Simulation summary

When an In atom (bonded to 6 O; 3.96 Å from the defect) at interstitial H (charge -1; as H on metal; nearest metals Ga at 1.7 Å, In at 2.0 Å, Ga at 2.6 Å, In at 3.6 Å and Ga at 3.7 Å) in a-InGaO (In:Ga = 3:1) is calculated with HSE06 on r2SCAN geometries (remark: such values missed their lab check, which had only other elements; a learned potential made the glass; usually not the lowest form at this charge), the ¹¹⁵In nuclear quadrupole coupling constant (C_Q) is -181 MHz.